When Sc-doped, O-deficient tetragonal HfO2 (P42/nmc) with Sc on 6.25% of cation sites and compensating vacancies on 1.56% of O sites (εxx = εyy = -1% referred to the polar phase's (111) plane, this phase's own lowest-energy orientation, one SQS realization, Hf30Sc2O63) is calculated with GGA-PBEsol (remark: not checked against measurements; the tetragonal cell is distorted, and is tetragonal only on average), the shortest pseudocubic lattice parameter is 5.073 Å, the second-longest pseudocubic lattice parameter is 5.075 Å and the long-axis lattice parameter of the pseudocubic cell is 5.136 Å.